{"formula": "CH4BaN6O4", "sg": "#2", "xc": "r²SCAN+rVV10", "electron DOS mass mde [m₀]": 10, "effective density of states in the conduction band at room temperature [cm⁻³]": 8.1e+20, "energy offset of the second conduction band from the first [eV]": 0.03, "mh* [m₀]": 16, "density of states effective mass of holes [m₀]": 16, "effective density of states in the valence band at room temperature [cm⁻³]": 1.6e+21}
{"formula": "C2H8NCl", "sg": "#11", "xc": "r²SCAN+rVV10", "electron DOS mass mde [m₀]": 0.91, "effective density of states in the conduction band at room temperature [cm⁻³]": 2.2e+19, "energy offset of the second conduction band from the first [eV]": 0.72, "mh* [m₀]": 6.0, "density of states effective mass of holes [m₀]": 10, "effective density of states in the valence band at room temperature [cm⁻³]": 8.2e+20}
{"formula": "monoclinic Bi3FeMo2O12", "xc": "r²SCAN+U", "electron DOS mass mde [m₀]": 6.4, "effective density of states in the conduction band at room temperature [cm⁻³]": 4e+20, "gap to the next-higher conduction band in the same spin channel [eV]": 0.00, "mh* [m₀]": 5.2, "density of states effective mass of holes [m₀]": 6.1, "effective density of states in the valence band at room temperature [cm⁻³]": 3.8e+20}
{"formula": "beta-Cd3TeO6", "xc": "r2SCAN meta-GGA", "electron DOS mass mde [m₀]": 0.25, "effective density of states in the conduction band at room temperature [cm⁻³]": 3e+18, "energy offset of the second conduction band from the first [eV]": 3.18, "mh* [m₀]": 3.1, "density of states effective mass of holes [m₀]": 11, "effective density of states in the valence band at room temperature [cm⁻³]": 9.5e+20}
{"formula": "Pb(SH)Br", "sg": "C2/m", "xc": "r²SCAN+rVV10", "electron DOS mass mde [m₀]": 0.81, "effective density of states in the conduction band at room temperature [cm⁻³]": 1.8e+19, "energy offset of the second conduction band from the first [eV]": 0.98, "mh* [m₀]": 1.2, "density of states effective mass of holes [m₀]": 4.7, "effective density of states in the valence band at room temperature [cm⁻³]": 2.5e+20}
{"formula": "Na2PdCl6", "sg": "#14", "xc": "r2SCAN meta-GGA", "electron DOS mass mde [m₀]": 4.3, "effective density of states in the conduction band at room temperature [cm⁻³]": 2.2e+20, "energy offset of the second conduction band from the first [eV]": 0.00, "mh* [m₀]": 7.9, "density of states effective mass of holes [m₀]": 8.5, "effective density of states in the valence band at room temperature [cm⁻³]": 6.2e+20}
{"formula": "Cu3VSeS3", "sg": "#160", "xc": "r2SCAN meta-GGA", "electron DOS mass mde [m₀]": 4.4, "effective density of states in the conduction band at room temperature [cm⁻³]": 2.3e+20, "energy offset of the second conduction band from the first [eV]": 0.08, "mh* [m₀]": 0.87, "density of states effective mass of holes [m₀]": 1.6, "effective density of states in the valence band at room temperature [cm⁻³]": 4.9e+19}
{"formula": "CeRuH6", "sg": "#166", "xc": "r2SCAN meta-GGA", "electron DOS mass mde [m₀]": 19, "effective density of states in the conduction band at room temperature [cm⁻³]": 2.1e+21, "energy offset of the second conduction band from the first [eV]": 0.07, "mh* [m₀]": 3.4, "density of states effective mass of holes [m₀]": 16, "effective density of states in the valence band at room temperature [cm⁻³]": 1.6e+21}
{"formula": "Ra4SrH10", "sg": "#166", "xc": "r2SCAN meta-GGA", "electron DOS mass mde [m₀]": 1.1, "effective density of states in the conduction band at room temperature [cm⁻³]": 2.7e+19, "energy offset of the second conduction band from the first [eV]": 0.33, "mh* [m₀]": 0.97, "density of states effective mass of holes [m₀]": 0.94, "effective density of states in the valence band at room temperature [cm⁻³]": 2.3e+19}
{"formula": "Li2PdTeO6", "sg": "R3", "xc": "r2SCAN meta-GGA", "electron DOS mass mde [m₀]": 12, "effective density of states in the conduction band at room temperature [cm⁻³]": 1.1e+21, "energy offset of the second conduction band from the first [eV]": 0.20, "mh* [m₀]": 4.6, "density of states effective mass of holes [m₀]": 15, "effective density of states in the valence band at room temperature [cm⁻³]": 1.5e+21}
{"formula": "NiCo3F8", "sg": "P1", "xc": "r²SCAN+U", "electron DOS mass mde [m₀]": 30, "effective density of states in the conduction band at room temperature [cm⁻³]": 4e+21, "gap to the next-higher conduction band in the same spin channel [eV]": 0.03, "density of states effective mass of holes [m₀]": 22, "effective density of states in the valence band at room temperature [cm⁻³]": 2.6e+21, "ΔE to next VB (same spin) [eV]": 0.02}
{"formula": "Pb2CdUO6", "sg": "#14", "xc": "r2SCAN meta-GGA", "electron DOS mass mde [m₀]": 24, "effective density of states in the conduction band at room temperature [cm⁻³]": 2.9e+21, "energy offset of the second conduction band from the first [eV]": 0.00, "mh* [m₀]": 1.4, "density of states effective mass of holes [m₀]": 2.9, "effective density of states in the valence band at room temperature [cm⁻³]": 1.2e+20}
{"formula": "KBS4O12Cl4", "sg": "#9", "xc": "r2SCAN meta-GGA", "electron DOS mass mde [m₀]": 3.2, "effective density of states in the conduction band at room temperature [cm⁻³]": 1.5e+20, "energy offset of the second conduction band from the first [eV]": 0.07, "mh* [m₀]": 19, "density of states effective mass of holes [m₀]": 14, "effective density of states in the valence band at room temperature [cm⁻³]": 1.2e+21}
{"formula": "Hg3Nb2(SO4)F10", "sg": "Fdd2", "xc": "r²SCAN+rVV10", "electron DOS mass mde [m₀]": 4.2, "effective density of states in the conduction band at room temperature [cm⁻³]": 2.2e+20, "energy offset of the second conduction band from the first [eV]": 0.00, "mh* [m₀]": 2.3, "density of states effective mass of holes [m₀]": 4.3, "effective density of states in the valence band at room temperature [cm⁻³]": 2.3e+20}
{"formula": "Tl2Mn(H2P2O7)2·2H2O", "sg": "#2", "xc": "r²SCAN+U", "electron DOS mass mde [m₀]": 1.5, "effective density of states in the conduction band at room temperature [cm⁻³]": 4.6e+19, "gap to the next-higher conduction band in the same spin channel [eV]": 0.01, "spin splitting between the conduction band edges [eV]": 0.01, "density of states effective mass of holes [m₀]": 11, "effective density of states in the valence band at room temperature [cm⁻³]": 9.6e+20}
{"formula": "TaVCo2Ge2", "sg": "#6", "xc": "r2SCAN meta-GGA", "electron DOS mass mde [m₀]": 0.53, "effective density of states in the conduction band at room temperature [cm⁻³]": 9.8e+18, "energy offset of the second conduction band from the first [eV]": 0.11, "mh* [m₀]": 1.4, "density of states effective mass of holes [m₀]": 2.5, "effective density of states in the valence band at room temperature [cm⁻³]": 9.8e+19}
{"formula": "AgMgF3", "sg": "R-3c", "xc": "r2SCAN meta-GGA", "electron DOS mass mde [m₀]": 0.49, "effective density of states in the conduction band at room temperature [cm⁻³]": 8.6e+18, "energy offset of the second conduction band from the first [eV]": 3.33, "mh* [m₀]": 6.2, "density of states effective mass of holes [m₀]": 29, "effective density of states in the valence band at room temperature [cm⁻³]": 3.8e+21}
{"formula": "NaLiMgSi", "sg": "#216", "xc": "r2SCAN meta-GGA", "electron DOS mass mde [m₀]": 0.59, "effective density of states in the conduction band at room temperature [cm⁻³]": 1.1e+19, "energy offset of the second conduction band from the first [eV]": 0.73, "mh* [m₀]": 0.31, "density of states effective mass of holes [m₀]": 1.3, "effective density of states in the valence band at room temperature [cm⁻³]": 3.9e+19}
{"formula": "C12H20N4O12P4", "sg": "P-1", "xc": "r²SCAN+rVV10", "electron DOS mass mde [m₀]": 10, "effective density of states in the conduction band at room temperature [cm⁻³]": 8e+20, "energy offset of the second conduction band from the first [eV]": 0.09, "mh* [m₀]": 24, "density of states effective mass of holes [m₀]": 16, "effective density of states in the valence band at room temperature [cm⁻³]": 1.6e+21}
{"formula": "C7H8O3", "sg": "#2", "xc": "r²SCAN+rVV10", "electron DOS mass mde [m₀]": 9.4, "effective density of states in the conduction band at room temperature [cm⁻³]": 7.2e+20, "energy offset of the second conduction band from the first [eV]": 0.00, "mh* [m₀]": 5.4, "density of states effective mass of holes [m₀]": 8.6, "effective density of states in the valence band at room temperature [cm⁻³]": 6.3e+20}
{"formula": "Rb2AcPuO6", "sg": "#225", "xc": "r2SCAN meta-GGA", "electron DOS mass mde [m₀]": 25, "effective density of states in the conduction band at room temperature [cm⁻³]": 3.1e+21, "gap to the next-higher conduction band in the same spin channel [eV]": 0.00, "mh* [m₀]": 1.5, "density of states effective mass of holes [m₀]": 3.1, "effective density of states in the valence band at room temperature [cm⁻³]": 1.4e+20}
{"formula": "SrAl2Te2Se2", "sg": "#66", "xc": "r²SCAN+rVV10", "electron DOS mass mde [m₀]": 0.43, "effective density of states in the conduction band at room temperature [cm⁻³]": 7.2e+18, "energy offset of the second conduction band from the first [eV]": 0.45, "mh* [m₀]": 0.66, "density of states effective mass of holes [m₀]": 1.3, "effective density of states in the valence band at room temperature [cm⁻³]": 3.5e+19}
{"formula": "PS", "sg": "#14", "xc": "r²SCAN+rVV10", "electron DOS mass mde [m₀]": 2.6, "effective density of states in the conduction band at room temperature [cm⁻³]": 1e+20, "energy offset of the second conduction band from the first [eV]": 0.03, "mh* [m₀]": 1.3, "density of states effective mass of holes [m₀]": 1.4, "effective density of states in the valence band at room temperature [cm⁻³]": 4.1e+19}
{"formula": "CsCoNpSe3", "sg": "#63", "xc": "r²SCAN+rVV10", "electron DOS mass mde [m₀]": 6.0, "effective density of states in the conduction band at room temperature [cm⁻³]": 3.7e+20, "gap to the next-higher conduction band in the same spin channel [eV]": 0.11, "mh* [m₀]": 3.5, "density of states effective mass of holes [m₀]": 4.5, "effective density of states in the valence band at room temperature [cm⁻³]": 2.4e+20}